First-principles data

## C1 Ge2 Ir2 La2 (space group C2/m, No. 12)
r²SCAN results
modulus of rigidity (G): 53.9 GPa
Young's modulus: 138 GPa
transverse contraction ratio: 0.28
crystal density: 9.84 g/cc
B: 100 GPa
elastic anisotropy index Aᵁ: 1.3

## Ge1 Mg2 Ni3 (space group R3̄m, No. 166)
r²SCAN results
absorption cross section per unit volume of a small sphere in water from 400 to 700 nm: 20 μm²/μm³
absorption cross section per unit volume of a small sphere in water from 700 to 1350 nm: 4.2 μm²/μm³

## F5 O2 Pb1 (space group P1̄, No. 2)
r²SCAN+rVV10 results
density of states effective mass for electrons: 10 m_e
CB effective density of states at 300 K: 8.1e+20 per cm³
gap to the next-higher conduction band in the same spin channel: 1.97 eV
energy separation to the opposite-spin conduction band minimum: 0.58 eV
hole eff. mass: 15 m_e
hole DOS mass m_dh: 11 m_e

## Au1 Pd1 Pt1 Te4 (space group Imma, No. 74)
HSE06 results
calculated electronic band gap: 0.00 eV

## C₂₄H₁₈CuN₈O₂ (space group P1̄, No. 2)
r²SCAN+rVV10 shifted to the HSE06 gap results
calculated blueshift of the absorption onset from the bandgap: 0.56 eV
absorption threshold for vertical transitions at α = 10 μm⁻¹: 3.54 eV
α at 589 nm (direct transitions only): 0.00 per μm
ideal solar cell efficiency η (thickness L = 0.5 μm, direct absorption): 4.0 %

## Sr4Mg3Pd2 (space group C2/m)
r²SCAN results
plasma energy ħω_p: 3.15 eV
Fermi velocity v_F (rms): 4.33 ×10⁵ m/s
product of electrical resistivity ρ and carrier mean free path λ: 23.6 ×10⁻¹⁶ Ω m²
lowest plasma frequency ω_p: 2.92 eV
ħω_p (max): 3.26 eV
ρλ product along the best axis: 21.3 ×10⁻¹⁶ Ω m²

## Al2 Ce1 La1 O6 (space group P4/mmm, No. 123)
r²SCAN+U results
electron effective mass in the ab plane: 13 m_e

## Bi1 Ga1 In4 (space group Immm, No. 71)
r²SCAN results
real permittivity ε′ at 633 nm: -33
imaginary part of the dielectric function at 633 nm: 28

## Ge1 Pt1 U1 (space group Imm2, No. 44)
r²SCAN results
remark: metallic, and in good metals electrons carry most of the heat
B/G: 2.33
longitudinal sound velocity: 3.69 km/s
shear wave velocity: 1.93 km/s
mean sound speed: 2.15 km/s
Debye temperature: 236 K
κ_min: 0.57 W/m·K

## Fe1 O6 Pd1 Te1 (space group P4₂nm, No. 102)
HSE06 results
calculated E_g^dir: 1.40 eV

## Ag1 B3 O5 (space group Pna2₁, No. 33)
r²SCAN + spin-orbit coupling results
magnitude of the valence-band spin splitting: 0.00 meV
CB spin splitting: 0.00 meV

## Cd1 Cl6 Rb1 Y1 (space group P3̄1c, No. 163)
r²SCAN+rVV10 results
avg. Bader vol. (Rb): 29.1 Å³
avg. Bader vol. (Y): 14.0 Å³
avg. Bader vol. (Cd): 15.9 Å³
avg. Bader vol. (Cl): 35.0 Å³

## Ga3 Ni2 Sc2 (space group C2/m, No. 12)
r²SCAN results
L* (CIELAB colour): 76
a*: -2
b* value: 2
metric chroma C*_ab: 3

## NiCN₂ (nickel cyanamide) (space group P6₃/mmc, No. 194)
r²SCAN shifted to the HSE06 gap results
zero-frequency electronic refractive index: 2.44
ε_∞: 5.96
RI at 589 nm: 2.60
long-wavelength birefringence: 1.191
Δn(589 nm): 1.425
absorption threshold for vertical transitions at α = 1 μm⁻¹: 3.67 eV

## Al8 Mn4 Th1 (space group I4/mmm, No. 139)
r²SCAN results
largest on-site spin moment (sphere-integrated): 2.93 Bohr magnetons
stabilization energy of the best altermagnetic state over the best competing magnetic state: -49 meV per magnetic atom

## Ba1 K4 O12 U3 (space group Im3̄m, No. 229)
r²SCAN results
elastic modulus c11: 214 GPa
elastic modulus c12: 42.5 GPa
elastic modulus c44: 16.7 GPa